Simulation summary

formula	method	remark	migration energy of the Cl–vacancy pair on W sites [eV]	migration barrier of the Cl interstitial or interstitialcy [eV]
Cl diffusion in bulk bcc W	r2SCAN meta-GGA	this method missed its lab check	2.94	0.11